DFT results

[HSE06] GaAl2P3 (space group P31m), (10-10) face, 17.3 Å thick film: E_surf = 0.82 J/m2
[r2SCAN] Zr5Sn3C (space group P63/mcm), In_Sn center, 1/12 substitution: unit-cell parameter a = 8.484 Å, cell parameter along the c axis = 5.855 Å, doped-site bond distance d_avg, averaged over the 13 nearest neighbours = 3.215 Å, per-atom volume change ΔV/V0 = 0.155 %
[HSE06] ordered La2Br2.5Cl0.5 (space group C2/m), (010) face, 4.0 Å thick film (remark: doubtful: this k-mesh is coarse for a metal): electron affinity χ = 2.03 eV
[HSE06] NaRuPb2O6 (space group P21/c) (remark: doubtful: it includes the strain energy of another functional's geometry): E_form = -1.00 eV atom⁻¹
[MACE-MPA-0 (machine-learned potential)] Ni5Cu6 (space group C2/m): cell volume per atom = 11.5 A^3/atom
[PBEsol] SrAl (space group P63/mmc), (10-10) face, 11.6 Å thick film: WF = 2.80 eV
[r2SCAN] Zr6PdSn2 (space group P31m), In_Sn center, 1/6 substitution: unit-cell parameter a = 8.053 Å, cell parameter along the c axis = 3.543 Å, doped-site bond distance d_avg, averaged over the 9 nearest neighbours = 3.049 Å, per-atom volume change ΔV/V0 = 0.068 %
[LDA] Ba6Au3SbAs2 (space group Immm) (remark: doubtful: it includes the strain energy of another functional's geometry): E_form = -0.92 eV atom⁻¹
[r2SCAN] YNiAl2 (space group Cmmm): unit-cell parameter a = 4.177 Å, lattice parameter b = 17.62 Å, cell parameter along the c axis = 3.995 Å, ρ = 4.553 g/cm^3, mean distance to the closest neighbouring atom = 2.565 Å, minimum interatomic distance = 2.359 Å
[HSE06] BaTiV2O8 (space group P-3m1), (10-10) surface, 9.5 Å film: E_surf = 1.08 J/m2
[r²SCAN+D3(BJ)-ATM] YSc2AlO6 (space group R3), Cu_i[0] center, calculated in a cell of 40 atoms: calculated largest eigenvalue gap in the neighborhood of the Fermi level = 1.811 eV, calculated electronic gap between occupied and empty levels = 0.680 eV
[r²SCAN+SOC] AuCu4 (space group I4/m), (110) face, 12.4 Å thick film (remark: doubtful: it includes the strain energy of another functional's geometry): E_surf = 1.72 J/m2; vs measured: Cu0.8Au0.2 (alloy): mean surface energy 1.16 J/m² (1123 K)